Computed values

crystal  symmetry  measured  functional  electronic permittivity  lowest optical vibration at Γ [cm⁻¹]  highest vibration at Γ, with the longitudinal shift [cm⁻¹]
B2P2O7F2  P-3  -  r²SCAN  2.36  128  1429
wurtzite BeO  P6₃mc  electronic permittivity 3 (alpha, 300 K, approximate)  r²SCAN  2.95  340  1112